According to LDA, CoNi4Si10 in I4/m has a formation energy of -0.4 eV per atom. At the MACE-MPA-0 (machine-learned potential) level, KLaZrRuO6 in F-43m shows a formation energy of -2.5 eV per atom. According to PBEsol, ZrCrO5 in Pm has a formation energy of -2.2 eV per atom. According to PBE+U, As4MnOs2O14 in P-1 has a formation energy of -1.5 eV per atom. At the PBE level, Al2TaVO8 in Cm (remark: doubtful: it includes the strain energy of another functional's geometry) shows a formation energy of -2.8 eV per atom. As measured, AlCu (C2/m) has a formation enthalpy of -9.8 kcal/mol, or -0.212 eV/atom (298 K). At the LDA level, eta2-AlCu in C2/m (started as C2/m) shows a formation energy of -0.3 eV per atom. At the revTPSS level, GeSb2Se2Te2 in R-3m (remark: doubtful: it includes the strain energy of another functional's geometry) shows a formation energy of 0.0 eV per atom. At the optB88-vdW level, Cu2MgSiO4 in P-3m1 (remark: doubtful: it includes the strain energy of another functional's geometry) shows a formation energy of -1.6 eV per atom. According to PBEsol, half-Heusler NiFeSb (remark: not the ground state) has a formation energy of 0.1 eV per atom. According to PBEsol, Fe3Co2Pt in P-3m1 has a formation energy of 0.0 eV per atom. According to vdW-DF, NbW3S2Se6 in P3m1 (remark: doubtful: it includes the strain energy of another functional's geometry) has a formation energy of -0.7 eV per atom. At the PBE level, YInN2 in P-3m1 (remark: doubtful: it includes the strain energy of another functional's geometry) shows a formation energy of -0.7 eV per atom. According to PBE, Cs3NbAl2Ge3 in P-62m has a formation energy of 0.2 eV per atom. At the PBE level, CoNi3Pt8 in Pm-3m shows a formation energy of 0.2 eV per atom. According to MACE-MPA-0 (machine-learned potential), Ga3SbN4 in Cm has a formation energy of -0.1 eV per atom. At the LDA level, ZrCo6Si2Ge4 in P-6m2 shows a formation energy of -0.5 eV per atom. At the MACE-MPA-0 (machine-learned potential) level, Cu2MnPbS4 in I-42m shows a formation energy of -0.4 eV per atom. In the lab, AgNO3 (Pbca) shows a formation enthalpy of -124.39 kJ/mol (298.15 K). At the PBE level, AgNO3 (lunar caustic) in R-3c (remark: doubtful: it includes the strain energy of another functional's geometry) shows a formation energy of 1.4 eV per atom. According to SevenNet-l3i5 (machine-learned potential), Hf4CN3 in Pm-3m has a formation energy of -1.6 eV per atom. At the PBE level, Os6GeAs in R-3m (remark: doubtful: it includes the strain energy of another functional's geometry) shows a formation energy of 0.7 eV per atom. According to PBE, ordered Ba0.5Sr0.5Pb3 in Fm-3m has a formation energy of -0.4 eV per atom. According to LDA, IrCo3 in R-3m (remark: doubtful: it includes the strain energy of another functional's geometry) has a formation energy of 0.2 eV per atom. According to PBE+U, KMo2Mn2O10 in C2/m has a formation energy of -2.0 eV per atom. At the LDA level, ordered W0.5Mo0.5S2 in P-6m2 (remark: doubtful: it includes the strain energy of another functional's geometry) shows a formation energy of -1.1 eV per atom. According to PBE, HgBe2STe2 in P3m1 has a formation energy of -0.3 eV per atom. At the SCAN level, MgHgHF3 in Cmcm (remark: doubtful: it includes the strain energy of another functional's geometry) shows a formation energy of -2.0 eV per atom. According to MACE-MPA-0 (machine-learned potential), Zn4As2Se in P-6m2 has a formation energy of -0.2 eV per atom. When MgO (Fm-3m) is measured, the formation enthalpy is -601.6 kJ/mol. According to SevenNet-l3i5 (machine-learned potential), MgO (magnesium monoxide) in F-43m has a formation energy of -2.6 eV per atom. At the WC level, Mg6S5Se in P3m1 (remark: doubtful: it includes the strain energy of another functional's geometry) shows a formation energy of -1.4 eV per atom. According to PBE, CaGa2ZrO6 in R32 (remark: doubtful: it includes the strain energy of another functional's geometry) has a formation energy of -2.4 eV per atom. At the TPSS level, TiAlN2 in P-4m2 (remark: doubtful: it includes the strain energy of another functional's geometry) shows a formation energy of -1.2 eV per atom. At the SevenNet-0 (machine-learned potential) level, LaLu5Al2O12 in Cm shows a formation energy of -3.5 eV per atom.